underdense amorphous InGaZnO4 of density 5.24 g/cm³, Zn atom (bonded to 4 O; 1.93 Å from the defect) at an O vacancy (charge 0; the missing O was bonded to 2 Ga and 1 Zn; nearest metals Ga at 1.5 Å, Ga at 1.6 Å, Zn at 1.9 Å, Zn at 3.1 Å and Ga at 3.7 Å) by DFT (r2SCAN) (remark: not checked against measurements; a learned potential made the glass; with the core hole its sign may differ) => initial-state Zn 1s core-level binding energy shift relative to the Zn average in the defect-free film 0.44 eV, Zn 1s binding energy shift without final-state effects, relative to the same atom in the absence of the defect 0.30 eV